We ran DFT-PBEsol on Ca5S4Se (I4/mmm) (remark: doubtful) and found that its conduction-band effective mass is 0.39 m0. We ran DFT-PBEsol on LiBaIrH6 (F-43m) and found that its conduction-band effective mass is 0.60 m0. When DyNi2O6 (P-31m) is calculated with PBEsol+U (remark: doubtful: the gap is so narrow that the bands may be inverted), the conduction-band effective mass is 7.23 m0. We ran DFT (r2SCAN) on SrTiNb2O8 (C2/m) and found that its conduction-band effective mass is 1.43 m0. We ran DFT-PBEsol on Al8P3As4Sb (Pm) and found that its conduction-band effective mass is 0.30 m0. When TiSi3C4 (Amm2) is calculated with DFT (LDA) (remark: doubtful), the conduction-band effective mass is 0.54 m0. When BGaAl3As5 (Imm2) is calculated with DFT (r2SCAN), the conduction-band effective mass is 0.20 m0. We ran DFT (LDA) on Rb2NaRhI5Br (Cm) and found that its conduction-band effective mass is 0.68 m0. When W2CrS4Se2 (P3m1) is calculated with r2SCAN+rVV10, the conduction-band effective mass is 1.43 m0. We ran DFT-PBEsol on Cd3SbBrCl2 (Pm) and found that its conduction-band effective mass is 0.17 m0. We ran WC on BaCaAuAs (F-43m) and found that its conduction-band effective mass is 0.11 m0. We ran DFT (r2SCAN) on Mg2HgZn3Te6 (P3m1) and found that its conduction-band effective mass is 0.11 m0. We ran r2SCAN+rVV10 on Ba2CaPbS4 (P2/m) (remark: doubtful) and found that its conduction-band effective mass is 0.49 m0. We ran DFT (LDA) on Rb2Zn2OSe2 (C2/m) and found that its conduction-band effective mass is 0.20 m0. We ran DFT-PBEsol on KTlI2 (R3m) and found that its conduction-band effective mass is 0.34 m0. We ran DFT-PBEsol on Cs2Hg3Zr2S8 (P-1) and found that its conduction-band effective mass is 0.41 m0.